Calculated properties

Compound	Symmetry	Functional	Rate of change of the top mode's frequency with pressure [cm-1/GPa]	Mode Grüneisen parameter γ(ω_max)	Minimum mode Grüneisen parameter for frequencies at or above 50 cm-1
Y3N2	R-3m	r²SCAN+rVV10	6.1	1.40	1.1